First-principles data

When the reaction H2O* + Cl* → HCl* + OH* on Mo(110) precovered with 5.3 Cl per nm² (1.12 nm² cell) is calculated with harmonic transition-state theory on r2SCAN+rVV10//rev-vdW-DF2 (remark: the same calculation in rev-vdW-DF2 missed its lab check on clean surfaces' barriers; an adsorbed state may be short-lived; the saddle has no imaginary mode on a rigid slab; the layer rearranges into a higher form than its reference, and a lower one may exist), the log10(k_rev/s⁻¹) at 300 °C, per site at unit coverages is 10.2.
We ran harmonic transition-state theory on optB88-vdW//rev-vdW-DF2 on the reaction SiH3Cl* → SiH3* + Cl* on Si-terminated PtSi(011) (axes b < a < c) precovered with 6.3 Cl per nm² (1.58 nm² surface supercell) (remark: the same calculation in rev-vdW-DF2 missed its lab check on clean surfaces' barriers; the layer rearranges into a higher form than its reference, and a lower one may exist; the surface itself rearranges) and found that its log10(k_rev/s⁻¹) at 300 °C, per site at unit coverages is 0.5.
We ran harmonic transition-state theory on optB88-vdW//rev-vdW-DF2 on the surface reaction CCCC_ads → CCC_ads + C_ads at the Al/Co-terminated (110) surface of CoAl (remark: the same calculation in rev-vdW-DF2 missed its lab check on barriers; the program warned about an electronic state) and found that its log10(k_rev/s⁻¹) at 300 °C, per site at unit coverages is -1.1.
When the reaction Pt(CH3)3(Cp)* + O* → Pt(CH2)(CH3)2(Cp)* + OH* on Pt(111) is calculated with harmonic transition-state theory on r2SCAN+rVV10//rev-vdW-DF2 (remark: the same calculation in rev-vdW-DF2 missed its lab check on barriers; an adsorbate's ring lies on the surface, and has nearly left its metal), the log10(k_rev/s⁻¹) at 300 °C, per site at unit coverages is -14.2.
When the surface reaction SiBrI₂(ads) → SiI₂(ads) + Br(ads) on C49-TiSi₂(021) with Si termination (lattice parameters a < c < b) is calculated with harmonic transition-state theory on rev-vdW-DF2 (remark: this method missed its lab check on barriers; an adsorbate has partly split; the surface itself rearranges), the log10(k_rev/s⁻¹) at 300 °C, per site at unit coverages is 5.0.
When SiH₃CH₃* → SiH₂CH₃* + H* on the Si-terminated tetragonal WSi₂(112) surface with 4.0 N(CH₃)₂/nm² preadsorbed (1.24 nm² surface supercell) is calculated with harmonic transition-state theory on RPBE//rev-vdW-DF2, the log10(k_rev/s⁻¹) at 300 °C, per site at unit coverages is -1.2 and the log10 of the reactive uptake coefficient at 300 °C, excluding site blocking by the layer is -20.4.
When the reaction Ni(dmap)2* → Ni(dmap)* + dmap* on Ni/Si-terminated NiSi(111) precovered with 13.0 Si per nm² (1.54 nm² cell, dmap: 1-dimethylamino-2-propoxide) is calculated with harmonic transition-state theory on optB88-vdW//rev-vdW-DF2 (remark: the same calculation in rev-vdW-DF2 missed its lab check on clean surfaces' barriers; the surface itself rearranges; the search may have missed a lower arrangement of the layer), the log10(k_rev/s⁻¹) at 300 °C, per site at unit coverages is -17.5.
When the reaction Ru(C6H6)(tmm)* + O* → Ru(cyclo[CCHCHCHCHCH])(tmm)* + OH* on Ru(0001) (tmm: trimethylenemethane) is calculated with harmonic transition-state theory on RPBE//rev-vdW-DF2 (remark: an adsorbate's ring lies on the surface, and has nearly left its metal), the log10(k_rev/s⁻¹) at 300 °C, per site at unit coverages is -11.7.
We ran harmonic transition-state theory on rev-vdW-DF2 on the reaction SiH₄* + Cl* → SiH₃* + HCl* on Rh(211) precovered with 5.6 Cl per nm² (1.07 nm² surface supercell) (remark: this method missed its lab check on clean surfaces' barriers; an adsorbed state may be short-lived; only an estimate, as no saddle converged) and found that its log10(k_rev/s⁻¹) at 300 °C, per site at unit coverages is -5.5.
We ran harmonic transition-state theory on RPBE//rev-vdW-DF2 on the reaction NH* → H* + N* on Al/Cu-terminated θ-CuAl2(101) (remark: the surface itself rearranges) and found that its log10(k_rev/s⁻¹) at 300 °C, per site at unit coverages is 2.9.
We ran harmonic transition-state theory on optB88-vdW//rev-vdW-DF2 on CH₂C(CH)N* → CH₂CN* + CH* on the Al/Cu-terminated η2-CuAl(001) surface, indexed with b < c < a (remark: the same calculation in rev-vdW-DF2 missed its lab check on barriers) and found that its log10(k_rev/s⁻¹) at 300 °C, per site at unit coverages is -0.4.
When the reaction Mo(NH3)I4* → Mo(NH3)I3* + I* on Mo/N-terminated β-Mo2N(001) is calculated with harmonic transition-state theory on r2SCAN+rVV10//rev-vdW-DF2 (remark: the same calculation in rev-vdW-DF2 missed its lab check on barriers; may include the slab's own magnetism; close to its periodic image, so may depend on the cell's size; no saddle, as the path falls straight to the products; a reactant or product has no intact minimum; further bonds break past the saddle), the log10(k_rev/s⁻¹) at 300 °C, per site at unit coverages is 10.4.
We ran harmonic transition-state theory on optB88-vdW//rev-vdW-DF2 on the reaction HfCp2(NH)* → HfCp(NH)* + (Cp)* on Hf/N-terminated HfN(100) (remark: the same calculation in rev-vdW-DF2 missed its lab check on barriers) and found that its log10(k_rev/s⁻¹) at 300 °C, per site at unit coverages is 8.2.
We ran harmonic transition-state theory on rev-vdW-DF2 on the reaction SiH2I2* → SiHI2* + H* on Si-terminated TaSi2(10-12) precovered with 7.9 Br per nm² (1.53 nm² cell) (remark: this method missed its lab check on clean surfaces' barriers; the surface itself rearranges; the layer has a lower arrangement that the search missed; the layer rearranges into a higher form than its reference, and a lower one may exist; may include a further rebuilding of the surface; the barrier may be far too high, as the top wasn't joined to the reactant; no saddle, as the path falls straight to the products) and found that its log10(k_rev/s⁻¹) at 300 °C, per site at unit coverages is -0.4.
When Ir(C₂H₅)(CO)₃* → Ir(CO)₃* + C₂H₅* on Ir(111) is calculated with harmonic transition-state theory on optB88-vdW//rev-vdW-DF2 (remark: the same calculation in rev-vdW-DF2 missed its lab check on barriers), the log10(k_rev/s⁻¹) at 300 °C, per site at unit coverages is 0.6.
We ran harmonic transition-state theory on rev-vdW-DF2 on the surface reaction SiH₃Cl* → SiH₂Cl* + H* on silicon-terminated NiSi₂(111) precovered with 1.7 PF₃/nm² (1.15 nm² surface supercell) (remark: this method missed its lab check on clean surfaces' barriers; an adsorbed state may be short-lived) and found that its log10(k_rev/s⁻¹) at 300 °C, per site at unit coverages is 0.0.